According to r2SCAN meta-GGA, K4SrSi3O9 [Ama2] has a largest electrons' part of the Pockels coefficient of 0.15 pm/V. According to r2SCAN meta-GGA, In3Ta3O6(BO3)2 [P-62m] has a largest electrons' part of the Pockels coefficient of 0.15 pm/V. According to r2SCAN meta-GGA, aluminum orthophosphate [P63mc] has a largest electrons' part of the Pockels coefficient of 0.23 pm/V. At the r2SCAN meta-GGA level, Mg3Sn(CO3)4 [R32] shows a largest electrons' part of the Pockels coefficient of 0.90 pm/V. At the r2SCAN meta-GGA level, TeSO4 [Ima2] shows a largest electrons' part of the Pockels coefficient of 1.46 pm/V. At the r2SCAN meta-GGA level, RbSbB2O6 [Pmn21] shows a largest electrons' part of the Pockels coefficient of 0.76 pm/V. At the r2SCAN meta-GGA level, BaSr2In2O6 [I4mm] shows a largest electrons' part of the Pockels coefficient of 0.24 pm/V. According to r2SCAN meta-GGA, Sr3LaTa3O12 [R3m] has a largest electrons' part of the Pockels coefficient of 0.37 pm/V. According to r2SCAN meta-GGA, Bi3NbO7 [C2221] has a largest electrons' part of the Pockels coefficient of 0.03 pm/V. At the r2SCAN meta-GGA level, Y3Ga5ZrO14 [P321] shows a largest electrons' part of the Pockels coefficient of 0.56 pm/V. According to r2SCAN meta-GGA, Cu2SiO3 [Imm2] has a largest electrons' part of the Pockels coefficient of 1.86 pm/V. At the r2SCAN meta-GGA level, BaZn3(CO3)4 [R32] shows a largest electrons' part of the Pockels coefficient of 0.58 pm/V.